Calculated properties

monoclinic HfO2 in P21/c, interstitial Ni, charge +1, spin 1/2, about Ci symmetry, nucleus: Hf with 7 O at 2.08 to 2.24 Å and 1 Ni at 2.48 Å, 2.48 Å from the atom with the most spin, mean of 2 alike / hybrid DFT (HSE06) (remark: hardly checked against measurements for such a metal; the isotropic part lacks core polarization) / principal ¹⁷⁷Hf hyperfine value (smallest in size) -8.01 MHz / principal ¹⁷⁷Hf hyperfine value (middle in size) -8.24 MHz / principal ¹⁷⁷Hf hyperfine value (largest in size) -10.2 MHz
amorphous InGaZnO4 of low density (4.75 g/cm³), Ga atom (bonded to 4 O at 1.80 to 1.92 Å), defect-free, quenched sample 7 / HSE06 on r2SCAN geometries (remark: such values missed their lab check; a learned potential made the glass) / quadrupole coupling C_Q of ⁷¹Ga 17.9 MHz
MoO$_2$Br$_2$* → MoO$_2$Br* + Br* on the Si-terminated tetragonal MoSi$_2$(112) surface / RPBE//rev-vdW-DF2 (remark: this method puts whole depositions too far uphill; the surface itself rearranges) / reaction energy (each species adsorbed separately) -1.37 eV
rutile TiO$_2$ supercell (8 formula units) with 1 Sn substituting for Ti, epitaxial (110) film fully strained on SnO$_2$, monoclinic Cm phase / DFT-PBEsol (remark: not checked against measurements) / lowest zone-center optical phonon (24-atom cell, no LO-TO splitting) 24 cm-1 / highest zone-center optical phonon (24-atom cell, no LO-TO splitting) 799 cm-1